DFT results

[HSEsol] V5Ti (Cmmm, No. 65), (100) surface, 4.3 Å slab (remark: doubtful: it includes the strain energy of another functional's geometry): E_surf = 2.41 J/m²
[HSE06] Ga2AlAs3 (P31m), (10-10) surface, 6.0 Å film: E_surf = 0.71 J/m²
[HSE06] β-PbO2 (P42/mnm), (110) surface, 7.1 Å film (remark: doubtful: it includes the strain energy of another functional's geometry): E_surf = 0.68 J/m²
[r2SCAN+SOC] SrLaCuSe3 (P21/m), (010) surface, 4.1 Å film (remark: doubtful: it includes the strain energy of another functional's geometry): E_surf = 0.56 J/m²
[rev-vdW-DF2] Hf2PbC (P63/mmc), (11-20) surface, 8.3 Å film (remark: doubtful: it includes the strain energy of another functional's geometry): E_surf = 2.04 J/m²
[PBEsol] GaRhFeRu (F-43m, No. 216), (110) surface, 6.3 Å slab: E_surf = 2.35 J/m²
[WC] ZnCdBeTe3 (P3m1, No. 156), (11-20) surface, 6.4 Å slab (remark: doubtful: it includes the strain energy of another functional's geometry): E_surf = 0.30 J/m²
[HSE06] MnPd2In (Fm-3m), (110) surface, 4.5 Å film (remark: doubtful: it includes the strain energy of another functional's geometry): E_surf = 1.11 J/m²
[r²SCAN] SnCd2Cs2Te4 (C2/m, No. 12), (010) surface, 7.0 Å slab: E_surf = 0.33 J/m²
[PBEsol] MnFeAl4 (P4/mmm), (101) surface, 11.3 Å film (remark: doubtful): E_surf = 2.33 J/m²
[r²SCAN] BaSi2 (C2/m, No. 12), (010) surface, 10.4 Å slab: E_surf = 0.66 J/m²
[HSE12s] Zn2Pd5Si (Pbam, No. 55), (100) surface, 5.4 Å slab (remark: doubtful: it includes the strain energy of another functional's geometry): E_surf = 1.35 J/m²
[SevenNet-0 (machine-learned potential)] Nb6MoCr (I4/mmm), (100) surface, 11.3 Å film: E_surf = 2.35 J/m²
[r²SCAN] ScRbTe2 (R-3m, No. 166), (11-20) surface, 10.6 Å slab: E_surf = 0.40 J/m²
[HISS] Ni3Sr2 (Immm, No. 71), (100) surface, 4.2 Å slab (remark: doubtful: it includes the strain energy of another functional's geometry): E_surf = 0.82 J/m²
[r²SCAN] Pt6Ba2SiAs (R-3m, No. 166), (11-20) surface, 10.0 Å slab: E_surf = 0.92 J/m²
[PBEsol] TiAl2SrO6 (C2/c, No. 15), (001) surface, 8.3 Å slab: E_surf = 1.11 J/m²
[HSE06] HfZrNb2N4 (P3m1), (11-20) surface, 4.6 Å film (remark: doubtful: it includes the strain energy of another functional's geometry): E_surf = 2.52 J/m²
[HISS] ZnIn2GeN4 (I-42m), (100) surface, 9.5 Å film (remark: doubtful: it includes the strain energy of another functional's geometry): E_surf = 2.84 J/m²
[r2SCAN+SOC] AuAgCa2As2 (P-6m2, No. 187), (11-20) surface, 6.6 Å slab (remark: doubtful: it includes the strain energy of another functional's geometry): E_surf = 0.93 J/m²
[r²SCAN] PdLiKCl6 (P312, No. 149), (11-20) surface, 6.3 Å slab: E_surf = 0.22 J/m²
[LDA] Ga3Al2N2As3 (R3m), (11-20) surface, 7.3 Å film (remark: doubtful: it includes the strain energy of another functional's geometry): E_surf = 0.35 J/m²
[HSE06] CrVTaC2 (R3m, No. 160), (11-20) surface, 8.9 Å slab (remark: doubtful: it includes the strain energy of another functional's geometry): E_surf = 2.52 J/m²
[SevenNet-l3i5 (machine-learned potential)] Ba7Sb4O (C2/m, No. 12), (010) surface, 8.5 Å slab: E_surf = 0.25 J/m²